Compound & Symmetry & Method & Result \\
\hline
Ni4Zr3As4 & I-42m, no. 121 & HSE06 & calculated least direct gap 1.23 eV; calculated band gap with spin-orbit coupling 0.83 eV \\
MgAg5SbO6 & P-31c, no. 163 & HSE06 & calculated least direct gap 1.13 eV; calculated band gap with spin-orbit coupling 1.12 eV; calculated least direct gap with spin-orbit coupling 1.12 eV \\
Yb3Li4Si2N6 & C2/m, no. 12 & HSE06 & calculated least direct gap 1.66 eV; calculated band gap with spin-orbit coupling 1.09 eV; calculated least direct gap with spin-orbit coupling 1.16 eV \\
InRbCs2F6 & Fm-3m, no. 225 & HSE06 & calculated least direct gap 7.91 eV; calculated band gap with spin-orbit coupling 7.55 eV \\
MgIn2S4 & P4122 & r2SCAN & calculated least direct gap 1.71 eV \\
FeOF & P21/c & HSE06 & calculated least direct gap 3.94 eV \\
BaCuRuF7 & Cc & HSE06 & calculated least direct gap 2.65 eV \\
FeKGe2O6 & C2/c, no. 15 & HSE06 & calculated least direct gap 4.20 eV \\
C6H16Br4N2Pb & P21/c, no. 14 & HSE06 & calculated least direct gap 3.31 eV; calculated band gap with spin-orbit coupling 2.55 eV; calculated least direct gap with spin-orbit coupling 2.55 eV \\
CeTlNaS3 & P21/m, no. 11 & HSE06 & calculated least direct gap 1.49 eV; calculated band gap with spin-orbit coupling 1.32 eV; calculated least direct gap with spin-orbit coupling 1.38 eV \\
Gd4CaON4 & I4/m, no. 87 & r2SCAN & calculated least direct gap 0.58 eV \\
NbLiSeS & P-3m1, no. 164 & r2SCAN & calculated least direct gap 1.54 eV \\